crystal; space group; system; functional; remark; result
a single Cu adatom at a B step (with a triangular microfacet), with Sn in every second site of its edge, of Cu(111); -; -; GGA-PBEsol; "the same calculation in r2SCAN+rVV10 missed its lab check on metal adatoms; the adatom is metastable, as it's lower once it enters or rearranges the surface; the added element's arrangement is assumed"; adsorption energy at the step's foot, from the free atom (negative if bound) -3.675 eV
EI fragmentation CrO2(OH)2 + e⁻ → [OH]⁺ + CrO2(OH) + 2e⁻ (gas phase); -; -; CCSD(T)//ωB97X-D3(BJ); "not checked against measurements; some of this molecule's thresholds have a large triples correction; spin-contaminated"; thermochemical threshold energy at 0 K 16.75 eV
β-Si3N4; -; Se_N, N sublattice position coordinated by 3 Si atoms, mean separation 1.73 Å, total spin magnetization 1 μB (charge state +2), 0 μB (charge state +1), metastable state of the +1 defect; HISS; -; "mass-weighted displacement ΔQ between the charge states (+2/+1) 1.24 amu^½ Å; largest displacement of an atom between the charge states (+2/+1) 0.16 Å"
iron–iodine neutral-atom pair in isolation; -; lowest-energy electronic solution found, vs. two non-interacting atoms; scalar-relativistic MP2; not checked against measurements; "interaction energy (1.1 Å apart) 104.5 eV; interaction energy (1.3 Å apart) 44.96 eV; interaction energy (1.4 Å apart) 28.60 eV; interaction energy (1.5 Å apart) 17.86 eV; interaction energy (1.6 Å apart) 10.71 eV; interaction energy (1.8 Å apart) 2.695 eV"
reaction of adsorbed AlF with adsorbed H to give adsorbed Al and adsorbed HF on the Al/Ni-terminated (110) surface of NiAl; -; -; rev-vdW-DF2; "this method missed its lab check; no saddle was found on the path; the top lies below the separated reactants or products"; energy of the proposed path's top above the separately adsorbed reactants 2.31 eV
GaN; -; Rh_i, total magnetic moment 0 μB for q = +3 and 1 μB for q = +2; r2SCAN + one-dimensional multiphonon theory with HSE06 coupling; "the repulsion is overstated; such values missed their lab check badly, and real capture can be far faster"; direct multiphonon capture cross-section at 300 K (hole capture at charge +2) 1.2e-20 cm²
freestanding 1T-HfSe2 monolayer with one Au adatom; -; -; HSE06 hybrid DFT; not checked against measurements; binding energy of the free neutral atom to the sheet (positive if bound) 0.86 eV
gas-phase reaction BH2I → BI + H2; -; -; CCSD(T)//PBE0-D3(BJ); not checked against measurements; reaction enthalpy at 298 K 272.4 kJ/mol
amorphous SiO2 with 4.1 OH per nm²; -; "O atom (in Cl2MoO; bonded to Mo) of the adsorbed product of the step O-H* + O-MoOCl3* → (O)2MoOCl2* + HCl (earlier: MoOCl4 binds at O-H and loses Cl as HCl), coverage 0.69 per nm²"; r2SCAN ΔSCF on r2SCAN+rVV10 geometries; "not checked against measurements; one small patch, and a learned potential made the glass; the surface is metastable, as it has a lower form; the product may have lower forms"; "core-level O 1s binding-energy shift (relative to O bonded to Mo in gaseous MoOCl4) -1.00 eV; initial-state part of the O 1s shift (relative to O bonded to Mo in gaseous MoOCl4) -0.40 eV; final-state (screening) part of the O 1s shift (relative to O bonded to Mo in gaseous MoOCl4) -0.60 eV"
gaseous MoO2Cl(SMe2); -; name: chloro(dimethyl sulfide)dioxomolybdenum; ωB97M-V//ωB97X-D3(BJ); not checked against measurements; adiabatic ionization energy 7.39 eV
ferroelectric orthorhombic HfO2; -; Va_Hf, global-minimum configuration found for each charge state; HSE06 hybrid DFT; not checked against measurements; "relaxation volume (charge -2, Fermi level at the valence band top) 5.9 Å³; relaxation volume (charge -2, Fermi level at the conduction band bottom) 3.1 Å³; slope of the formation energy with tensile biaxial strain in the (001) plane (charge -2, Fermi level at the valence band top) 5 meV/%; slope of the formation energy with tensile strain under uniaxial stress along [100] (charge -2, Fermi level at the valence band top) 77 meV/%"
LiAl; Fd-3m; interstitial C; PBEsol + defect scattering theory; not checked against measurements; residual resistivity in the dilute limit 107 μΩ cm per at.%
amorphous InGaZnO4 (cooled at 3 K/ps); -; "In atom (bonded to 6 O; to 5 O without the defect; 2.70 Å from the defect) at interstitial H (charge +1; as a hydroxyl; nearest metals Zn at 2.4 Å, In at 2.6 Å, In at 2.7 Å, Zn at 2.9 Å and Zn at 3.0 Å)"; HSE06 on r2SCAN geometries; "such values missed their lab check, which had only other elements; a learned potential made the glass; the sign means little, as η is near 1"; quadrupole coupling C_Q of ¹¹⁵In -138 MHz
Ru(0001), with a quarter layer of O in hcp hollows (2×2); -; "In atom (in CH3In; bonded to C, and to 3 Ru of the surface) of reacted InMe3 (split into CH3In (on Ru) and 2 × CH3 (on Ru)), coverage 0.99 per nm²"; PBEsol ΔSCF on r2SCAN+rVV10 geometries; "its lab check passed, but had no case like this; its calibration, in a metal, may not carry over; other products may be lower"; core-level In 3d5/2 binding energy (from the Fermi level, calibrated to one measured line) 444.00 eV
RhH(CO)4 → RhH(CO)3 + CO (gas phase); -; -; r2SCAN-D4//ωB97X-D3(BJ); not checked against measurements; bond dissociation energy at 0 K 1.02 eV
homogeneous gas reaction WOF4 + SiH2 → WO(SiH2F)F3 (bond insertion); -; -; PW6B95-D3(BJ)//ωB97X-D3(BJ); the same calculation in ωB97M-V missed its lab check on transition metals' reaction enthalpies; reaction enthalpy at 298 K -226.2 kJ/mol
O vacancy near the amorphous HfO2/amorphous InGaZn4O7 interface; -; 0.9 Å from interface 2 in a-InGaZn4O7, coordinated by 1 Hf, 1 In and 2 Zn; TASK; "one site in one model; shallow levels aren't counted; a nearby site is lower; a lower state of another sort isn't counted; a lower structure may be missing"; "stable charge with the Fermi level at the VBM of amorphous InGaZn4O7 2 e; stable charge with the Fermi level at the CBM of amorphous InGaZn4O7 0.00 e"
gas-phase reaction Al(CH3CH(CH2)CH3)2(dmap) → AlH(CH3CH(CH2)CH3)(dmap) + CH3C(CH2)CH3; -; dmap: 1-dimethylamino-2-propoxide; ωB97M(2)//PBE0-D3(BJ); the same calculation in ωB97M-V missed its lab check; reaction enthalpy at 298 K 103.5 kJ/mol
Al(acac)Cl adsorbed on Al-terminated θ-CuAl2(001); -; acac: acetylacetonate; rev-vdW-DF2; the surface itself rearranges; Al-Cl bond length within the adsorbate 2.13 Å
post-reactive complex for IrCl3 + Si2H6 → Ir(SiH3)Cl2 + SiH3Cl (silylation, gas phase); -; on the triplet surface; ωB97X-D3(BJ); -; "Si-Cl distance (bond that the reaction forms) 2.06 Å; Si-Cl Mayer bond order (bond that the reaction forms) 1.11"
wurtzite AlN; P63mc; Ge on N's site, charge +1, spin 1, about Cs symmetry; HSE06 hybrid DFT; -; "net spin on all the Al atoms 0.47 electrons; net spin on all the Ge atoms 0.93 electrons; net spin on all the N atoms 0.60 electrons"
amorphous InGaZnO_x (In/Ga/Zn molar ratio 3/1/2); -; "O vacancy (charge +1; the missing O was bonded to 4 In; nearest metals In at 1.9 Å, In at 2.2 Å, In at 2.3 Å, In at 2.4 Å and Ga at 3.4 Å)"; HSE06 hybrid DFT; "not checked against measurements; a learned potential made the glass; it may ionize in a larger cell"; energy relative to the mean of the two neighbouring charge states (positive if this form is never stable) 0.00 eV
Cl at the asymmetric 104° grain boundary (2 -3 5)/(-1 0 -1) in MnP-type NiSi; -; lowest configuration found in the search, areal density 3.16 solute atoms/nm²; r2SCAN + Landauer transport; "this method missed its lab check on pure metals' clean boundaries; the solute changed the boundary's structure; a lower structure may exist; may not be converged"; "specific resistance added to the clean boundary's 0.4 fΩ m²; specific resistance 2.34 fΩ m²; mean electron reflection probability (incident from the (2 -3 5) grain) 56.8 %; mean electron reflection probability (incident from the (-1 0 -1) grain) 60.0 %; Landauer conductance per area 0.2494 ×10¹⁵ S/m²"
wurtzite-type AlN with indium substituted on 16.7% of the cation sites; -; film orientation (0001), biaxial strain -1%, one Al40In8N48 SQS, switching path: uniform, via layered hexagonal; r2SCAN+rVV10; "this method missed its lab check; real films switch at far lower fields"; "intrinsic coercive field from the path's steepest slope (forward) 46.1 MV/cm; intrinsic coercive field from the path's steepest slope (backward) 45.8 MV/cm"